Simulation summary

As dangling bond (backed by two Ga) with Se in place of the As near the interface of Al2O3 on As-terminated GaAs(001), 0.7 Å below the upper Al$_{2}$O$_{3}$/As-terminated GaAs(001) interface (interface 1), in the GaAs by HSE06 (remark: one site in one model; not checked against measurements) => passivation reaction energy (negative if exothermic) exchanging atoms with trigonal Se and grey As (Fermi level at mid-gap of GaAs) -0.99 eV